Calculated properties

Calculations on a titanium atom occupying a silicon lattice site (TiSi) in β-silicon nitride (#176) (charge -2, spin 1, about Cs symmetry, nucleus: N with 3 Si at 1.72 to 1.76 Å, 3.25 Å from the atom with the most spin) with r2SCAN on HSE06 geometries yield a quadrupolar coupling constant C_Q for nitrogen-14 of -2.22 MHz and a Voronoi spin population of the atom of 0.025 electrons.